DFT results

When ZnHg2CdTe4 (I-4) (+0.8% biaxial strain in the (001) plane) is calculated with CAM-B3LYP, the theoretical smallest direct gap is 2.896 eV.

We ran LDA on Rb4TeSSe4 (Cm) and found that its theoretical smallest direct gap is 0.814 eV.